Simulation summary

* cubic CoAsTe (P2_13, no. 198): r2SCAN number of 3d electrons per cobalt atom in filled states 7.9, barycentre of the filled part of the Co 3d band referenced to the valence band edge E_v -1.48 eV, number of 4s electrons per arsenic atom in filled states 1.8, barycentre of the filled part of the As 4s band referenced to the valence band edge E_v -10.64 eV, number of 4p electrons per arsenic atom in filled states 3.5, barycentre of the filled part of the As 4p band referenced to the valence band edge E_v -3.14 eV
* orthorhombic Sr2Pd2ZnAl (Ibam, no. 72): r2SCAN number of 4d electrons per palladium atom in filled states 9.6, mean energy of the filled palladium 4d states measured from the Fermi level -3.25 eV, number of 3d electrons per zinc atom in filled states 10, mean energy of the filled zinc 3d states measured from the Fermi level -7.35 eV, number of 3p electrons per aluminum atom in filled states 2.4, mean energy of the filled aluminum 3p states measured from the Fermi level -3.08 eV
* La6Ge2AsTe3 (C2/m): r2SCAN+rVV10 number of 5d electrons per lanthanum atom in filled states 2.0, number of 4f electrons per lanthanum atom in filled states 0.2, mean energy of the filled lanthanum 4f states measured from the Fermi level -1.86 eV, number of 4s electrons per germanium atom in filled states 1.4, mean energy of the filled germanium 4s states measured from the Fermi level -7.53 eV, number of 4p electrons per germanium atom in filled states 3.1
* LaRu2Ga2B (P4/mmm): r2SCAN number of 5d electrons per lanthanum atom in filled states 2.0, mean energy of the filled lanthanum 5d states measured from the Fermi level -2.95 eV, number of 4f electrons per lanthanum atom in filled states 0.2, mean energy of the filled lanthanum 4f states measured from the Fermi level -1.67 eV, number of 4d electrons per ruthenium atom in filled states 7.3, mean energy of the filled ruthenium 4d states measured from the Fermi level -2.68 eV